crystal & space group & case & functional & remark & emission peak if radiative (hole capture at charge -1) [eV] \\
\hline
Mg3CdTe4 & P-43m, No. 215 & interstitial Au atom, an ordered alloy & r2SCAN+rVV10 with HSE06 band edges & a lower state may be missing; such peaks were too low in GaN & 1.52 \\